DFT results

an extra Ni atom in hydrogenated amorphous silicon carbonitride (SiCN:H) with 21% H, charge +1, mean over cells' lowest sites by DFT (r2SCAN) (remark: this method missed its lab check; the glass is a bond-switching model; the guest binds to a flaw of the glass in some cells) => distance from Ni to its nearest atom 2.02 Å
InP [F$\bar{4}$3m], interstitial nickel at the 90° Shockley partial with an indium core, Burgers vector 1/6⟨112⟩, line along ⟨110⟩, glide plane (111), core structure: glide set, with the double-period reconstruction, one defect per 16.7 Å of line by DFT (r2SCAN) => distance from Ni to its nearest atom (in the bulk, charge +1) 2.27 Å, Löwdin charge of Ni (in the bulk, charge +1) 0.66 e, Hirshfeld moment of Ni (in the bulk, charge +1) 0.64 μB